DFT results

Ta4AlSi (I422) by MACE-MPA-0 (machine-learned potential) => elastic constant C44 101.8 GPa, Poisson's ratio (Hill average) 0.320, longitudinal speed of sound in a polycrystal 5.188 km/s, transverse speed of sound in a polycrystal 2.667 km/s, elastic Debye temperature 346.9 K
Sr4Ca3Au2 (C2/m), (010) surface, 4.1 Å film by DFT-PBEsol (remark: doubtful) => density of states within about 0.2 eV of the Fermi level 0.618 states/eV per atom
CdHg3Zn3Te7 (R3m), neutral Hg_Zn center (site 1 of 3), 42 atoms/cell by hybrid DFT (HSE06) => mean outward shift of the defect site's first shell of neighbours 0.133 Å, largest shift of a host atom 0.164 Å
titanium monofluoride, sheet by HISS => work function 3.80 eV
Hf3ZrPt4Ga2Bi2 (C2) by hybrid DFT (HSE06) => mean electron effective mass 0.64 electron masses
TiPd2O6 (P-31m) by evGW@r2SCAN => theoretical band gap 2.00 eV
La2OS2 (Ibam), neutral S vacancy, 30-atom cell, from the pure elements by MACE-MPA-0 (machine-learned potential) => formation energy 3.65 eV
MgRh4Ge6 (I-42m), neutral Rh vacancy, 33-atom cell by DFT (r2SCAN) => mean outward shift of the defect site's first shell of neighbours -0.062 Å, largest shift of a host atom 0.296 Å
K2SBr3Cl3 (Fmm2) by DFT (r2SCAN) (remark: doubtful) => hole mass (harmonic mean over directions) 1.512 m_e
Ta11Mo5 (Pm), neutral Va_Ta center (site 5 of 8), 32-atom host supercell, Ta-rich regime by DFT (r2SCAN) => formation energy 2.97 eV
NbPd9Ag2 (P4/mmm), In_Pd center (site 1 of 4), 1/18 substitution by DFT-PBEsol => density of states within about 0.4 eV of the Fermi level 0.862 states/eV per atom
KTlTe5 (Cm), neutral Va_K center, 28 atoms/cell by DFT (r2SCAN) => density of states within about 0.4 eV of the Fermi level 0.368 states/eV per atom